Computed values

1. LaOs2Hg2C [P4/mmm]: r2SCAN meta-GGA E_form 0.10 eV per atom
2. BaOsF6 [R-3m, no. 166]: r2SCAN meta-GGA E_form -2.82 eV per atom
3. Cu2Ni2Al5Si3 [Fmm2, no. 42]: GGA-PBEsol E_form -0.35 eV per atom
4. CuAgGeS3 [Cm, no. 8]: DFT-LDA (remark: doubtful: it includes the strain energy of another functional's geometry) E_form -0.36 eV per atom
5. Nb2CoIrSi2 [P-4m2, no. 115]: optB88-vdW (remark: doubtful: it includes the strain energy of another functional's geometry) E_form -0.61 eV per atom
6. MgSi2O5 [Cmcm]: r2SCAN meta-GGA E_form -2.86 eV per atom
7. TiGaPt10P2 [I4/mmm]: optPBE-vdW E_form -0.52 eV per atom
8. magnesium orthostannate (Mg2SnO4) [P-3m1, no. 164]: SevenNet-l3i5+D3(BJ) (machine-learned potential) E_form -2.16 eV per atom